DFT results

loss of one O atom from adsorbed MoO₂Br₂ to the Mo(110) surface, leaving MoOBr₂* and O*, at a hydrogen precoverage of 10.7 atoms per nm², periodic surface cell of 1.12 square nanometres; harmonic transition-state theory on optB88-vdW//rev-vdW-DF2 (remark: the same calculation in rev-vdW-DF2 missed its lab check on clean surfaces' barriers; it may split as it lands; the layer rearranges into a higher form than its reference, and a lower one may exist; may be too fast, as any rise to the separated fragments isn't counted); log10 of the forward rate constant in s⁻¹ (200 °C): 8.1; log10 of the forward rate constant in s⁻¹ (300 °C): 8.9; log10 of the forward rate constant in s⁻¹ (400 °C): 9.5
gaseous ReS⁻, quintet, anion of: rhenium monosulfide; ωB97X-D3(BJ); Hirshfeld charge on the Re atom: -0.43 e; Hirshfeld charge on the S atom: -0.57 e; Hirshfeld spin population on the Re atom: 3.72; Hirshfeld spin population on the S atom: 0.28